crystal & space group & system & experimental value & functional & remark & surface energy per unit area [J/m2] \\
\hline
ordered In$_{0.5}$Ga$_{0.25}$Al$_{0.25}$N (11$\bar{2}$0) surface & P3m1 & t$_{film}$ = 6.7 Å & - & LDA & doubtful: it includes the strain energy of another functional's geometry & 1.59 \\
GaIn$_2$Sb$_2$As (100) surface & Imm2 & t$_{film}$ = 8.8 Å & - & PBEsol & - & 0.44 \\
orthorhombic PtSi & Pnma & (100) surface, 11.2 Å film & - & PBEsol & - & 1.76 \\
TiSc$_2$SiO$_7$ (010) surface & Cm & t$_{film}$ = 8.6 Å & - & PBE & doubtful: it includes the strain energy of another functional's geometry & 1.15 \\
Co (110) surface & Fm$\bar{3}$m & t$_{film}$ = 20.0 Å & Co (Fm-3m): mean surface energy 2.282 J/m² (high temperature, near melting point) & PBE & - & 2.45 \\
NaSb (001) surface & P2$_1$/c & t$_{film}$ = 11.0 Å & - & PBEsol & - & 0.23 \\
W & Im-3m & (110) surface, 13.4 Å film & W (bcc, Im-3m): mean surface energy 2.8 J/m² & PBE & doubtful: it includes the strain energy of another functional's geometry & 3.20 \\
rutile VO$_2$ (100) surface & P4$_2$/mnm & t$_{film}$ = 11.3 Å & - & SevenNet-l3i5 (machine-learned potential) & - & 0.93 \\
In$_3$Lu (111) surface & Pm$\bar{3}$m & t$_{film}$ = 10.4 Å & - & PET-OMAD-S (machine-learned potential) & - & 0.66 \\
ReVB$_4$ (11$\bar{2}$0) surface & P$\bar{6}$m2 & t$_{film}$ = 8.6 Å & - & MACE-MPA-0 (machine-learned potential) & - & 2.78 \\
baddeleyite TiO$_2$ (100) surface & - & t$_{film}$ = 4.7 Å & TiO2 (rutile, P42/mnm): mean surface energy 2.2 J/m² (anhydrous surface) & r²SCAN & - & 1.16 \\
RuCo3Al4 & P4/mmm & (110) surface, 8.1 Å film & - & PBEsol & - & 2.46 \\
Sn$_4$Ni$_3$ (001) surface & C2/m & t$_{film}$ = 10.0 Å & - & PET-OMat-S (machine-learned potential) & - & 0.84 \\
Zn$_2$MgSe$_3$ (010) surface & Imm2 & t$_{film}$ = 18.3 Å & - & PBEsol & - & 0.41 \\
scheelite-type NaO4I & I41/a & (001) surface, 14.7 Å film & - & SCAN & doubtful: it includes the strain energy of another functional's geometry & 0.27 \\
MgAu2TiGe2 & R3m & (11-20) surface, 6.4 Å film & - & RPBE & doubtful: it includes the strain energy of another functional's geometry & 0.81 \\
V2WC3 & P-62c & (10-10) surface, 8.5 Å film & - & r²SCAN & doubtful: it includes the strain energy of another functional's geometry & 3.00 \\
Mo (001) surface & - & t$_{film}$ = 6.3 Å & Mo (bcc, Im-3m): mean surface energy 2.2 J/m² & PBE & - & 3.21 \\
In$_3$PAs$_2$ (010) surface & Imm2 & t$_{film}$ = 19.0 Å & - & LDA & - & 0.65 \\
MoZrHf$_2$C$_4$ (010) surface & C2/m & t$_{film}$ = 4.9 Å & - & PBE & - & 3.13 \\
stishovite (SiO2) & P42/mnm & (101) surface, 9.0 Å film & SiO2 (phase not stated): mean surface energy 0.307 J/m² (silica) & PBE+D4 & doubtful: it includes the strain energy of another functional's geometry & 2.36 \\
Li3Cl2I & I4/mmm & (110) surface, 13.7 Å film & - & PBEsol & - & 0.04 \\
hexagonal close-packed Li (0001) surface & - & t$_{film}$ = 5.1 Å & - & RPBE & - & 0.53 \\
Ti2N & I41/amd & (001) surface, 10.9 Å film & - & PET-OMat-S (machine-learned potential) & - & 1.85 \\